First-principles data

## amorphous indium zinc oxide with an atomic In:Zn ratio of 1:5, O atom (bonded to 1 In and 3 Zn; 3.57 Å from the defect) at an O vacancy holding two H (charge 0; as two H on metals; the missing O was bonded to 1 In and 3 Zn; nearest metals Zn at 2.0 Å, Zn at 2.1 Å, In at 2.4 Å, Zn at 2.6 Å and Zn at 2.6 Å)
LAK on r2SCAN geometries results
remark: such values missed their lab check; a learned potential made the glass
quadrupole coupling C_Q of ¹⁷O: -2.70 MHz

## cassiterite (SnO2), Al on the Sn site, charge +1, spin 1, about C1 symmetry, nucleus: Al with 6 O at 1.84 to 2.10 Å, part of the defect, 2.09 Å from the atom with the most spin
DD-PBE0 on HSE06 geometries results
remark: the isotropic part lacks core polarization
isotropic ²⁷Al hyperfine coupling a: -12.6 MHz
axial ²⁷Al hyperfine coupling b (A∥ = a + 2b): -0.47 MHz

## hydrogen-doped R3m InGaZnO4 with a dopant concentration of 1.4×10²¹ cm⁻³ (2.78% of the oxygen sites), crystal with Ga and Zn in separate layers, periodic array of neutral dopants, site beside 1 Ga and 3 Zn, at the undoped r2SCAN lattice, site symmetry m, no spin-orbit coupling
LAK on r2SCAN geometries results
remark: not checked against measurements
Fermi level above the conduction band edge (undoped host with as many electrons in rigid bands): 1.309 eV
density of states at the Fermi level (undoped host with as many electrons in rigid bands): 2.1e+21 per eV per cm³

## oxidation of the Ge–H bond in the Ge cluster model Ge(GeH3)2F-H by H2O2 in aqueous solution, with 3 extra explicit solvent waters and 1 molar etchant, an alternative (concerted oxidation) to the lowest-lying pathway found
ωB97M-V/SMD//B3LYP-D4 results
remark: this method missed its lab check; probably too high, as this functional overestimates saddles with a long O-O bond; ωB97M-V's barriers for Ge and SiGe are far above those from measured etch rates
Gibbs energy barrier at 25 °C (largest rise from the reactants or any minimum reached first): 163.7 kJ/mol

## the gas-phase reaction Ge2H6 + HF → GeH3F + GeH4
transition-state theory on CCSD(T)//PBE0-D3(BJ) results
remark: not checked against measurements; the barrier from the reactants' complex may be much higher
log10 of the rate per molecule in s⁻¹ under 100 Pa of the co-reactant (200 °C): -17.5
log10 of the rate per molecule in s⁻¹ under 100 Pa of the co-reactant (300 °C): -13.7
log10 of the rate per molecule in s⁻¹ under 100 Pa of the co-reactant (400 °C): -11.0

## aqueous cleavage of the Si-O bond of Si(OH)2-O in the ring Si(OH)2O(SiH2O)2 (a cluster model of strained SiO2) by water (helped by H3PO4), 3 additional explicit water molecules, 1 M etchant, associative mechanism
PBE0-D3(BJ)/SMD//B3LYP-D4 results
remark: this method missed its lab check
Gibbs energy of the reactant complex relative to the separated reactants (25 °C): 20.1 kJ/mol
Gibbs energy of the first transition state relative to the separated reactants (Si-O forms, 25 °C): 69.7 kJ/mol
Gibbs energy of the first intermediate relative to the separated reactants (adduct, 25 °C): 58.4 kJ/mol
Gibbs energy of the second intermediate relative to the separated reactants (adduct, 25 °C): 61.9 kJ/mol
Gibbs energy of the third transition state relative to the separated reactants (Si-O breaks and H transfer, 25 °C): 73.7 kJ/mol
Gibbs energy of the product complex relative to the separated reactants (25 °C): 6.7 kJ/mol

## pair of neutral Ar and Au atoms in vacuum, pair energy minus the sum of the isolated-atom energies, lowest state found
scalar-relativistic Hartree-Fock results
remark: not checked against measurements
interaction energy (0.7 Å apart): 661.1 eV
interaction energy (0.8 Å apart): 396.6 eV
interaction energy (0.9 Å apart): 243.6 eV
interaction energy (1 Å apart): 154.4 eV
interaction energy (1.1 Å apart): 100.7 eV
interaction energy (1.2 Å apart): 66.86 eV

## amorphous Ga-Zn oxide (Ga:Zn = 1:5), O atom (bonded to 1 Ga and 2 Zn; 2.88 Å from the defect) at an O vacancy holding one H (charge -1; as H on metal; the missing O was bonded to 1 Ga and 3 Zn; nearest metals Zn at 1.4 Å, Zn at 1.9 Å, Zn at 2.0 Å, Ga at 2.3 Å and Zn at 3.3 Å)
r2SCAN meta-GGA results
remark: such values missed their lab check; a learned potential made the glass; it may ionize in a larger cell; metals trap two of the electrons, and in HSE06 such forms are almost never as stable as charge +1
quadrupole coupling C_Q of ¹⁷O: 3.22 MHz
field-gradient asymmetry η: 0.72

## regular silicon–oxygen bond near the interface of amorphous SiO2 deposited on amorphous InGaZnO4 (model 2), 0.8 Å into the amorphous SiO2 from interface 2, total charge 0, reaction: Si-O + H2O → Si-OH + H-O
r2SCAN+rVV10 results
remark: one path at one site in one model; an end point may not be fully relaxed; the path dips below its end; not checked against measurements
energy of the final state relative to the neutral site alone and H2O in the gas: 0.42 eV

## Cd(OH)(g) + e⁻ → Cd(g) + OH⁻(g)
CCSD(T)//ωB97X-D3(BJ) results
remark: not checked against measurements
thermochemical threshold energy at 0 K: -0.47 eV

## H3PO4 attack on an Al(OH)2(H2O)-SbH2 cluster representing AlSb with Al–Sb bond rupture in aqueous medium, microsolvated by 3 extra waters, 1 mol/L etchant, metal binds the entering ligand first
ωB97M-V/SMD//B3LYP-D4 results
remark: this method missed its lab check; the metal has fewer neighbors than in many solids, so may react far more easily than its film; the metal may hold too few waters; ωB97M-V's barriers on metals are below measured ones
gas-phase electronic part of the Gibbs energy barrier at 25 °C: 36.3 kJ/mol
continuum solvation part of the Gibbs energy barrier at 25 °C: 5.5 kJ/mol
zero-point part of the Gibbs energy barrier at 25 °C: -7.2 kJ/mol
thermal enthalpy part of the Gibbs energy barrier at 25 °C: -1.4 kJ/mol
entropic (-TΔS) part of the Gibbs energy barrier at 25 °C: 1.7 kJ/mol

## AlN (P6_3mc), ordered alloy with Ga substituting for 1 of 8 Al atoms, hexagonal wurtzite, P3m1-symmetric Al7GaN8 simulation cell with no net charge
r2SCAN meta-GGA results
mean lattice constant a (of the host's cell): 3.114 Å
mean lattice constant c (of the host's cell): 5.008 Å
volume change per Ga atom (from the pure host): 2.1 Å³

## bare Cu(111), reaction Ru(EtCp)2 → C14H17Ru* + H* (by C-H scission; Ru(EtCp)2 = bis(ethylcyclopentadienyl)ruthenium) at a full inhibitor layer of diethyl sulfide (bound by Et2S → C4H9S* + ½ H2; 2.7 per nm²), less one molecule per cell,, 1.48 nm² cell, gas at 10 Pa
transition-state theory on r2SCAN+rVV10 results
remark: not checked against measurements; the inhibitors move aside, over an unknown barrier; with estimated vibrations
Arrhenius activation energy of the reaction from the adsorbed state (250 °C): 1.11 eV
log10 of the prefactor of the reaction from the adsorbed state in s⁻¹ (250 °C): 13.9
log10 of the rate constant of the reaction from the adsorbed state in s⁻¹ (250 °C): 3.1
log10 of the reverse rate constant in s⁻¹ (250 °C): 4.8
log10 of the reaction probability per collision (250 °C): -6.0

## W (Im-3m), surface step with line direction [1-10] on the (110) plane, obtained from the unreconstructed stepped (9 9 -2) surface with single-layer steps and 14.2 Å terraces
RPBE on rescaled PBEsol geometries results
remark: the same calculation in r2SCAN+rVV10 missed its lab check
step formation energy per period: 932 meV
step formation energy per length: 206.0 meV/Å

## aqueous Ge-H bond breaking on germanium (GeH(GeH3)2-H cluster) with HF as the etching species, 4 extra explicit H2O, [etchant] = 1 M, direct route, no adduct
r2SCAN-D4/SMD//B3LYP-D4 results
remark: this method missed its lab check
Gibbs energy of the reactant complex relative to the separated reactants (25 °C): 25.8 kJ/mol
Gibbs energy of the transition state relative to the separated reactants (Ge-F forms, Ge-H breaks and 5 H transfers, 25 °C): 125.8 kJ/mol
Gibbs energy of the product complex relative to the separated reactants (25 °C): 25.9 kJ/mol

## Cl interstitial in amorphous Ga-Zn-O (Ga:Zn = 2:1), site with chloride when q = -1, Cl–Zn bond lengths 2.32 and 2.73 Å, n-type limit with E_F at the CBM, vs. 1/2 Cl2
DD-PBE0 results
remark: a learned potential made the glass; not checked against measurements; one site in one model
formation energy (charge -1): -2.12 eV

## bare Ru(0001), dichlorobis(cyclopentadienyl)hafnium adsorbed on a full inhibitor layer of butanethiol (bound by BuSH → C4H9S* + ½ H2; 5.7 per nm²), 1.57 nm² cell, gas at 10 Pa
transition-state theory on optB88-vdW//r2SCAN+rVV10 results
remark: not checked against measurements; with estimated vibrations
log10 of the equilibrium fractional coverage by the intact molecule, ignoring reactions (250 °C): -7.8

## Si (Fd-3m), O interstitial at the 30° Shockley partial dislocation, Burgers vector 1/6⟨112⟩, line along ⟨110⟩, glide plane (111), core structure: glide set, with its core atoms paired along the line, one defect per 15.4 Å of line
dielectric-dependent r2SCAN hybrid on r2SCAN geometries results
remark: the same calculation in r2SCAN missed its lab check; may be wrong, to judge by measurements
binding energy to the dislocation (positive if they attract, charge 0): 0.94 eV

## H atom loss from gaseous TiHCl2 to form TiCl2
ωB97M-V//ωB97X-D3(BJ) results
remark: not checked against measurements
bond dissociation energy at 0 K: 2.41 eV

## an interstitial O2 molecule in amorphous InGaZnO4, at a site beside a void where it rests at charge 0 as a triplet O2 molecule, with O bonded to no metal, and O bonded to Zn at 2.46 Å, Fermi level at the conduction band minimum, against O2 gas
HISS results
remark: a learned potential made the glass; not checked against measurements, and a related check on crystals missed; without dispersion; one site in one model
formation energy (charge 0): 1.26 eV
formation energy (charge -1): -0.51 eV
formation energy (charge -2): -1.19 eV

## Mo(110) surface with a 1/2 ML (2×1) oxygen overlayer in threefold sites, F atom (bonded to Si; F-Si 1.61 Å) of intact adsorbed SiF4, 0.89 nm⁻² coverage
PBEsol ΔSCF on r2SCAN+rVV10 geometries results
remark: not checked against measurements; partly dissociated, with a bond stretched by over 18%; at best metastable, as a reacted form is lower
core-level F 1s binding-energy shift (relative to F bonded to Si in gaseous SiF4, after adding the adsorbate-free surface's work function): -3.94 eV

## 3C-SiC, Gd on the Si site
r2SCAN meta-GGA results
remark: this charge state isn't settled
distance from the Gd atom to its nearest neighbour, C (charge +2): 2.25 Å
displacement of the Gd atom from the lattice site (charge +2): 0.20 Å

## interstitial H at the coincidence interface of B20 CoSi(001) with Ru(0001), one solute atom per 0.96 nm², matched at 5:15 surface cells, rotated by 11.6°, Ru strained by 2.5% and -1.4%
RPBE results
remark: not checked against measurements; an idealized interface, with no sites tried inside the Ru; the interface was relaxed in a higher electronic state
segregation energy from an interstitial site in bulk CoSi (negative if bound) (most stable site): -0.72 eV

## Lu3Ir (Pnma), r2SCAN-relaxed structure, c < a < b
HSE06 + Boltzmann transport with a constant relaxation time results
remark: the same calculation in r2SCAN missed its lab check on Hall coefficients for a constant mean free path; the mean Hall coefficient's sign depends on the scattering that is assumed
ordinary weak-field Hall coefficient at 295 K (negative if electron-like) (field along a): -3.87 ×10⁻¹⁰ m³/C
ordinary weak-field Hall coefficient at 295 K (negative if electron-like) (field along b): 6.49 ×10⁻¹⁰ m³/C
ordinary weak-field Hall coefficient at 295 K (negative if electron-like) (field along c): 3.58 ×10⁻¹⁰ m³/C
ordinary weak-field Hall coefficient at 295 K (negative if electron-like) (averaged over directions): 2.07 ×10⁻¹⁰ m³/C

## fluorine-terminated m-ZrO2(-111) with a F surface density of 18.0 nm⁻², etch step *ZrF5 + *O + HF(g) + H2O(g) → *ZrF5-F + *O-H + H2O(g) (HF splitting its H-F bond over ZrF5 and O, with H2O as the proton's relay), 1.33 nm² slab cell
HSE06-D3(BJ)//r2SCAN+rVV10 results
remark: not checked against measurements; other bonds change too; the product is barely a minimum; the product isn't quite the equation's; the surface is metastable, as it has a lower form
reaction energy (from the separated reactants to the adsorbed products, before desorption): -0.51 eV
desorption energy of the gaseous product: 0.73 eV

## CO/α-cristobalite SiO2(101), single-silanol density 4.9 nm⁻², not dissociated, surface concentration 0.61E14 cm-2
r2SCAN+rVV10 results
remark: this method missed its lab check
adsorption energy (negative if bound): -0.22 eV

## pair of neutral Li and Be atoms in vacuum, lowest-energy state found, zero impact parameter, as a function of c.m. collision energy
scalar-relativistic r2SCAN results
remark: not checked against measurements
distance of closest approach (at 1000 eV): 0.1049 Å

## β-Si3N4(0001) with 6.0 NH2 per nm² and 6.0 NH per nm², after exchanging 0.7 NH2 per nm² for F, 1.50 nm² slab cell
r2SCAN+rVV10 results
highest occupied level of the slab's upper half (relative to vacuum): -4.57 eV
lowest unoccupied level of the slab's upper half (relative to vacuum): -0.54 eV

## gaseous VF3, name: vanadium trifluoride
ωB97M-V//ωB97X-D3(BJ) results
ground-state spin multiplicity: 3

## SiO2 on Si(001) (model 2), Si dangling bond (backed by three Si, a centre of the Pb family) near the interface, 1.2 Å into the Si from interface 2, total charge 0, reaction: Si-H + HF → Si-F + H2
r2SCAN meta-GGA results
remark: one path at one site in one model; the products have a lower arrangement; not checked against measurements
reverse barrier: 1.86 eV
reaction energy (final less initial state): -0.29 eV

## gaseous WO2Br, name: bromodioxotungsten
ωB97X-D3(BJ) results
Hirshfeld charge on the W atom: 0.74 e
Hirshfeld charge on each O atom: -0.32 e
Hirshfeld charge on the Br atom: -0.09 e
Hirshfeld spin population on the W atom: 0.97
Hirshfeld spin population on each O atom: 0.01
Hirshfeld spin population on the Br atom: 0.01

## SiH on Rh(211)
r2SCAN+rVV10//rev-vdW-DF2 results
remark: the same calculation in rev-vdW-DF2 missed its lab check; the slab's lower magnetic state isn't used
formation energy (against SiH4(g) and H2(g)): -2.93 eV